DFT results

crystal, symmetry, system, functional, result
4H-silicon carbide, -, "carbon on the silicon site next to a hydrogen interstitial, polytype 4H, total charge Q = 0, local symmetry Cs", r²SCAN, defect bond length d_H-C (shortest) 1.099 Å; average distance between the defect C atom and 3 neighboring C atoms 1.580 Å; total spin magnetic moment 1 μB
InP (indium(III) phosphide), -, "carbon incorporated on the phosphorus sublattice next to a hydrogen interstitial, charge state 0, C_3v symmetry", HSE06 at r²SCAN's lattice, H-C bond distance at the defect in the 64-site cell with one k-point 1.106 Å
bixbyite indium(III) oxide, No. 206, "carbon incorporated on the oxygen sublattice next to a hydrogen interstitial, charge state +1, C1 symmetry", HSE06 at r²SCAN's lattice, H–C bond length at the defect 1.107 Å
ferroelectric orthorhombic hafnia, -, "carbon incorporated on the oxygen sublattice next to a hydrogen interstitial, defect charge -1, O site with CN = 4, C1 point symmetry", r²SCAN, H–C bond length at the defect 1.096 Å; total spin magnetic moment 0 μB